amorphous 3:1:2 indium-gallium-zinc oxide, In atom (neighbours O at 2.05, 2.16, 2.23 and 2.23 Å; H at 1.87 Å; nearest metal Zn at 3.13 Å; 1.87 Å from the defect) at an O vacancy with one H 3.6 Å away (charge -1; as H on metal; the missing O was bonded to 3 In and 1 Ga; the metals nearest to the vacant site are Zn at 1.5 Å, Ga at 1.6 Å, In at 2.5 Å, Zn at 2.8 Å and Zn at 3.5 Å) by LAK on r2SCAN geometries (remark: such values missed their lab check, which had only other elements; a learned potential made the glass; it may ionize in a larger cell; metals trap two of the electrons, and in HSE06 such forms are almost never as stable as charge +1; the sign means little, as η is near 1) → quadrupole coupling C_Q of ¹¹⁵In -133 MHz, field-gradient asymmetry η 0.90
reaction Co(acac)2* → Co(acac)* + acac* on Si-terminated CoSi2(111) precovered with 2.7 N(CH3)2 per nm², 1.49 nm² cell, acac: acetylacetonate by RPBE//rev-vdW-DF2 (remark: the reactant is unbound in this method, so this means little; the top lies below the separated reactants or products) → activation barrier from the adsorbed reactant -0.24 eV
Si(OH)3-OSi(CH3)3 cluster (model of a silylated oxide or low-k film) undergoing Si-O bond scission by water in aqueous solution, 3 further explicit waters, in pure water, an alternative to the lowest path found, associative path by LC-ωPBE-D3(BJ)/SMD//B3LYP-D4 (remark: this method missed its lab check) → Gibbs energy barrier at 25 °C (largest rise from the reactants or any minimum reached first) 101.2 kJ/mol
trigonal YOF, substitutional As impurity at the O site (As_O) by r2SCAN → distance from the As atom to its nearest neighbour, O (charge +1) 1.99 Å, displacement of the As atom from the lattice site (charge +1) 0.37 Å, distance from the As atom to its nearest neighbour, Y (charge 0) 2.57 Å, displacement of the As atom from the lattice site (charge 0) 0.42 Å, distance from the As atom to its nearest neighbour, Y (charge -1) 2.54 Å, displacement of the As atom from the lattice site (charge -1) 0.55 Å
ZrSiO4 (space group I41/amd), Si-site vacancy (V_Si), net spin 1 μB at charge -1 and 0 μB at charge -2, in a metastable form at charge -1 by r2SCAN (remark: one charge is never the lowest (negative U); such energies were too low in their lab check) → vertical emission energy if radiative (electron capture at charge -1) 1.52 eV, vertical photoionization energy (electron release from charge -2) 4.55 eV, vertical emission energy if radiative (hole capture at charge -2) 0.69 eV, vertical photoionization energy (hole release from charge -1) 3.71 eV
lone Mn ad-atom on Ag(100) by transition-state theory on r2SCAN+rVV10 (remark: this method missed its lab check on barriers) → rate per path of hopping in the easiest direction (25 °C) 32000 s⁻¹, rate per path of hopping in the easiest direction (100 °C) 1.3e+06 s⁻¹, rate per path of hopping in the easiest direction (250 °C) 9e+07 s⁻¹, rate per path of hopping in the easiest direction (400 °C) 9.3e+08 s⁻¹
amorphous 1:2:1 indium-gallium-zinc oxide, O atom (bonded to 1 In, 1 Ga and 2 Zn; 3.25 Å from the defect) at interstitial H (charge -1; as H on metal; nearest metals Zn at 1.6 Å, Ga at 1.9 Å, Ga at 3.0 Å, Ga at 3.1 Å and Ga at 3.2 Å) by r2SCAN (remark: such values missed their lab check; a learned potential made the glass; usually not the lowest form at this charge) → quadrupole coupling C_Q of ¹⁷O -2.69 MHz, field-gradient asymmetry η 0.05
α-quartz SiO2 (space group P3221), complex of a substitutional C impurity at the Si site and interstitial F (C_Si–F_i), net spin 0 μB at charge +1 and 1 μB at charge 0 by r2SCAN (remark: the same atoms are lower as another defect; it has rearranged away from the named sites; one vibration describes it poorly; from an extrapolated curve; such values missed their lab check) → Huang Rhys factor (charge +1, from the geometry of charge 0) 82, Huang Rhys factor (charge 0, from the geometry of charge +1) 320
gaseous Ru(CO)4(py), name: tetracarbonyl(pyridine)ruthenium by G0W0@ωB97X-D3(BJ)//ωB97X-D3(BJ) (remark: not checked against measurements) → binding energy of occupied level 1 (counted from the highest, with levels of like energy grouped) 7.4 eV, binding energy of occupied level 2 (counted from the highest, with levels of like energy grouped) 7.6 eV, binding energy of occupied level 3 (counted from the highest, with levels of like energy grouped) 9.2 eV, binding energy of occupied level 4 (counted from the highest, with levels of like energy grouped) 10.6 eV, binding energy of occupied level 5 (counted from the highest, with levels of like energy grouped) 11.6 eV, binding energy of occupied level 6 (counted from the highest, with levels of like energy grouped) 12.0 eV
first intermediate species in the mechanism by which OH⁻ splits the Si–Ge linkage of SiF3–Ge(SiH3)3 (a molecular cluster model of SiGe) in water, 3 further explicit waters, etchant at 1 mol/L, associative path; at this point: adduct by ωB97M-V/SMD//B3LYP-D4 → Si-Ge Wiberg bond order (bond to the leaving group) 0.81, intrinsic atomic orbital charge on the central Si 1.73 e, intrinsic atomic orbital charge on the leaving Ge -0.40 e, Si-O Wiberg bond order (new bond) 0.71
amorphous InGaZnO4, reaction In-O + H2 → In-H + H-O of one molecule with one In-O bond, at one 2.2 Å bond picked for a low transition state, with the attacked In bonded to 5 O, and the leaving O to 2 Zn and 2 In at angles of 103°, 104° and 105° to the bond by r2SCAN on r2SCAN+rVV10 geometries (remark: the same calculation in r2SCAN+rVV10 missed its lab check on reaction energies; a learned potential made the glass; other bonds change too; the search is unsure in glasses with a metal; reducing the cations instead may be far more favourable; includes a lasting rearrangement of the glass) → reaction energy (from the free gas and the empty glass, negative if favourable) 0.00 eV
the aqueous cleavage of the Si-O bond of Si(OH)3-OPO(OH)2 (a cluster model of phosphosilicate glass) by two HF, 3 further explicit waters, etchant at 1 mol/L, its parts already together, associative path by ωB97M-V/SMD//B3LYP-D4 (remark: this method missed its lab check; the change with temperature is unreliable) → Gibbs energy barrier at 80 °C (largest rise from the reactants or any minimum reached first) 38.6 kJ/mol, log10 of the Eyring rate per bond in s⁻¹ (80 °C, 1 mol/L of preassociated etchant) 7.2